Calculated properties

| Crystal | Symmetry | System | Functional | Remark | Result |
|---|---|---|---|---|---|
| clean (0001) surface of cobalt | - | etch step CH3Cl(g) → CH3 (on 3 Co) + Cl (on 3 Co) (CH3Cl breaking its C-Cl bond), surface unit cell of 0.84 nm² | r²SCAN+rVV10 | - | zero-point energy contribution to the adsorption energy prior to reaction 0.03 eV; ZPE(product) − ZPE(separated reactants) -0.07 eV |
| α-Al2O3 | R-3c | C–Y complex (C_O–Y_Al), charge +1, spin 1/2, about C1 symmetry, nucleus: O with 3 Al at 1.83 to 2.12 Å and 1 Y at 2.22 Å, 2.57 Å from the atom with the most spin | PBEsol on HSE06 geometries | a lower, rearranged state exists | Fermi contact hyperfine coupling a_iso of ¹⁷O -13.1 MHz; anisotropic ¹⁷O hyperfine coupling constant b (A∥ = a + 2b) -7.99 MHz; nuclear quadrupole coupling constant of ¹⁷O 2.57 MHz; Voronoi spin population of the atom 0.052 electrons |
| gaseous Fe(iPr-amd)2 | - | name: bis(N,N'-diisopropylacetamidinato)iron | binary-encounter-Bethe (BEB) theory on Hartree-Fock orbitals with an ωB97M-V threshold | not checked against measurements | total electron impact ionisation cross-section at 50 eV 47.3 Å²; total electron impact ionisation cross-section at 70 eV 51.0 Å²; total electron impact ionisation cross-section at 100 eV 50.3 Å²; total electron impact ionisation cross-section at 200 eV 40.8 Å²; total electron impact ionisation cross-section at 500 eV 24.4 Å²; total electron impact ionisation cross-section at 1000 eV 14.9 Å² |
| diamond cubic Si | Fd-3m | Al on Si's site next to interstitial Cr, charge 0, C3v symmetry, atom: the defect's Al, with 4 Si and 1 Cr as neighbours | PBEsol at r²SCAN's lattice | - | Einstein frequency along the stiffest axis (all other atoms fixed, 64-site supercell, single k-point) 424 1/cm |
| a regular Si-Si bond with added N near the interface of SiO2 on Si(001) (model 2) | - | 1.9 Å into the Si from interface 1 | r²SCAN | one site in one model; its rebonding leaves an atom further out short of a bond; not checked against measurements | energy required to remove N as a free atom with E_F at the bottom of the Si conduction band 5.77 eV |
| α-cristobalite SiO2(101) slab with 4.9 single Si–OH groups per square nanometer of surface | - | reaction O-ZnMe* + NH3 → O-Zn(NH2)* + CH4 (co-reactant's ligand exchange; following O-H* + ZnMe2 → O-ZnMe* + CH4; the grafted Zn is bonded to one O of the surface), 1.63 nm² surface cell | transition-state theory on RPBE//r²SCAN+rVV10 | r2SCAN+rVV10 missed its lab check on barriers | log_10 k(300 °C) for barrier crossing by the adsorbed reactant (k in s⁻¹) 2.9; log_10 k(400 °C) for barrier crossing by the adsorbed reactant (k in s⁻¹) 4.2 |
| non-crystalline Ga-Zn oxide of metal composition Ga:Zn = 1:1 | - | O atom (bonded to 1 Ga and 2 Zn at 1.80 to 1.96 Å) (the lower in coupling of 2 such), pristine structure from quench run 7 | LAK on r²SCAN geometries | such values missed their lab check; a learned potential made the glass; the sign means little, as η is near 1 | electric quadrupole coupling constant C_Q of the O-17 nucleus 3.81 MHz |
| ZrS2/Ga2Se3 heterobilayer with polar α-In2Se3-type Ga2Se3 | - | 1×1 ZrS2 on the tetrahedral side of a 1×1 polar layer strained to match, P toward ZrS2 | rev-vdW-DF2 | not checked against measurements; rough, as the gap is nearly or fully closed; a negative gap means that bands overlap | computed band-gap energy -0.06 eV |
| tetragonal ZrSiO4 | I4_1/amd | F–vacancy complex (F_O–V_O), charge +1, atom: O with 1 Si at 1.65 Å and 2 Zr at 2.14 to 2.25 Å, 2.4 Å from the defect | r²SCAN | - | ground-state q_Bader(O) -1.49 e; Bader charge difference Δq of O (defective minus pristine crystal) -0.01 e |
| monoclinic HfO2 | P21/c | Lu on Hf's site next to Nb on Hf's site, charge -1, spin 1/2, about C1 symmetry, nucleus: Hf with 7 O at 2.06 to 2.25 Å, 3.44 Å from the atom with the most spin | r²SCAN on HSE06 geometries | - | Voronoi spin population of the atom 0.006 electrons |
| conversion of adsorbed (CH3)2NNH2 to adsorbed CH3N(CH2)NH2 plus adsorbed hydrogen on Ru(0001) covered beforehand by 0.6 p-cymene per nm² | - | 1.59 nm² cell, cymene: p-cymene | harmonic transition-state theory on optB88-vdW//rev-vdW-DF2 | the same calculation in rev-vdW-DF2 missed its lab check on clean surfaces' barriers; may be too fast, as any rise to the separated fragments isn't counted | log10 of the forward rate constant in s⁻¹ at 200 °C 6.6; log10 of the forward rate constant in s⁻¹ at 300 °C 7.7; log10 of the forward rate constant in s⁻¹ at 400 °C 8.4 |
| gas-phase dissociative ionization e⁻ + Ti(SiH3)(NMe2)3 → Ti(NMe2)3⁺ + SiH3 + 2 e⁻ | - | - | r²SCAN-D4//ωB97X-D3(BJ) | not checked against measurements | thermodynamic energy threshold E_thr at 0 K 7.86 eV |
| 4H-SiC | P6_3mc | Sc dopant on a Si site next to a vanadium dopant on a Si site, Si(k) and Si(k) sites, total magnetization 1 μ_B (q = +1) and 0 μ_B (q = 0), metastable structure at q = 0 | r²SCAN | one charge would lose its carrier to a band; this method missed its lab check | (+1/0) donor level above the valence band -0.15 eV; (+1/0) donor level below the conduction band 2.76 eV |
| orthorhombic Cu3Al | Pmmn | freestanding 1.34 nm thick membrane with (001) surface orientation, made, a shorter than b, 12 atomic layers, Al/Cu-terminated on both faces, cut 0.77 Å above the next Cu layer | RPBE on rescaled r²SCAN geometries | not checked against measurements | energy per atom relative to the bulk crystal at 0 K 0.127 eV per atom; surface excess energy based on nominal area at 0 K 1.08 J/m^2 |
| H diffusion along the Σ11 symmetric tilt grain boundary of fcc Ir with boundary plane (113) and tilt axis [1-10] | - | - | RPBE | the same calculation in r2SCAN missed its lab check | Q along [1-10] (formation + migration) 0.15 eV; Q along [33-2] (formation + migration) 0.54 eV; activation energy difference relative to bulk diffusion, along the easiest direction -0.16 eV; activation energy of the triple product sδD_gb minus that of bulk diffusion (easiest direction) -0.55 eV |
| hexagonal MoS2 | P6_3/mmc | 2H, (0001)[2-1-10] shear, all other stress components relaxed | rev-vdW-DF2 | - | true shear stress τ at γ = 8.8% 0.63 GPa; true shear stress τ at γ = 10.5% 0.52 GPa |
| elementary step AlH(CH3)2* → Al(CH3)2* + H* on Al3Sc(111) (Al/Sc termination) precovered with 3.0 cyclopentadienyl (Cp) per nm² | - | 2.03 nm² surface supercell | RPBE//rev-vdW-DF2 | the surface itself rearranges; may include a further rebuilding of the surface; the clean surface was searched harder than the layer; the clean surface's cell may differ in width | change in transition-state energy from the clean surface, with both energies relative to the gas 0.77 eV |
| polar orthorhombic (Pca21) ZrO2 with Lu on 6.25% of the cation sites and compensating vacancies on 1.56% of the O sites | - | (111) film at 0% biaxial strain, one quasi-random Zr30Lu2O63 cell, uniform polarization reversal with oxygen crossing the cation planes, through Pbcm | LDA | not checked against measurements | switching barrier E_b 141.3 meV per formula unit; total energy change on polarization reversal with the dopant configuration frozen 1.8 meV per formula unit; ferroelectric polarization P_s along c, half of the total reversal 2P_s 66.4 μC cm⁻² |
| hafnium-doped Zn2SnO4 (P4122) with Hf substituting on 6.25% of Sn sites (7.7×10²⁰ cm⁻³) | - | periodically repeated neutral dopants, lattice constants fixed at the undoped r2SCAN values | r²SCAN | not checked against measurements | mean Δa/a_0 (free cell) 0.012 %; c-axis lattice strain upon cell relaxation -0.011 %; strain ⊥ c expected on cell optimisation 0.023 %; (Δa/a)/N_dopant 0.15 Å3; computed lattice-strain component of ΔE_g upon doping -0.001 eV |
| reaction Ni(iPr-amd)* + H* → Ni* + HiPr-amd* on Ni/Si-terminated NiSi(010) (axes b < a < c) | - | HiPr-amd: N,N'-diisopropylacetamidine, iPr-amd: N,N'-diisopropylacetamidinate | harmonic transition-state theory on optB88-vdW//rev-vdW-DF2 | the same calculation in rev-vdW-DF2 missed its lab check on barriers | log10 of the forward rate coefficient in s⁻¹ per surface site at 200 °C, for unit coverages of the reactants -2.0; log10 of the forward rate coefficient in s⁻¹ per surface site at 300 °C, for unit coverages of the reactants 0.7; log10 of the forward rate coefficient in s⁻¹ per surface site at 400 °C, for unit coverages of the reactants 2.6; log₁₀(k_−1/s⁻¹), reverse step, per site with θ = 1 for each reacting adsorbate, T = 300 °C 4.5 |
| non-crystalline In-Ga oxide of metal composition In:Ga = 1:1 | - | In atom (bonded to 5 O; 2.65 Å from the defect) at interstitial H (charge +1; as a hydroxyl; nearest metals Ga at 2.5 Å, In at 2.6 Å, In at 2.9 Å, Ga at 3.1 Å and Ga at 3.2 Å) | LAK on r²SCAN geometries | such values missed their lab check, which had only other elements; a learned potential made the glass | C_Q(¹¹⁵In) 251 MHz |
| H-Ge(111) surface with each top Ge atom singly terminated | - | etch step (*Ge)SiF3 + HF(g) + H2O(g) → *GeH + H2O(g) + SiF4(g) (HF breaking the last Si-Ge back bond, with H2O as the proton's relay), 1.25 nm² supercell | RPBE//r²SCAN+rVV10 | not checked against measurements | co-adsorption energy of the two reactant molecules (negative if bound) -0.20 eV |
| beta-Si3N4 | - | Os dopant on a Si site, charge +1, spin 1/2, about Cs symmetry, nucleus: N with 2 Si at 1.74 to 1.76 Å and 1 Os at 1.84 Å, 1.84 Å from the atom with the most spin | PBEsol on HSE06 geometries | - | isotropic part of the nitrogen-14 hyperfine tensor -1.05 MHz; dipolar hyperfine coupling T of ¹⁴N (A∥ = A_iso + 2T) 0.47 MHz; ¹⁴N nuclear quadrupole coupling constant 1.10 MHz; Voronoi spin population of the atom 0.010 electrons |
| reaction Br2 + AlCl2(SbH2)(H2O) → SbH2Br + AlBrCl2(H2O) in aqueous solution | - | 1 M in pure H2O, no dissociation, no explicit solvent waters | ωB97M-V/C-PCM//B3LYP-D4 | checked against only a few measurements | ΔG_rxn at 25 °C -283.2 kJ/mol |